Computed values

Compound; System; Method; Remark; Lowest Wiberg bond order from Hg to the ligand's ring N; Highest Wiberg bond order from Hg to the ligand's ring N; Maximum Hg–OH₂ Wiberg bond index
[Hg(C2H3N3)2(H2O)3]²⁺(aq); "distorted square pyramidal, singlet, ligand bound by 2 ring N, protonated at ring N ×2; ligand, in any protonation state: 1,2,4-triazole"; ωB97M-V/SMD//B3LYP-D4 with no outer waters; a structure keeps a stray imaginary mode; 0.35; 0.36; 0.04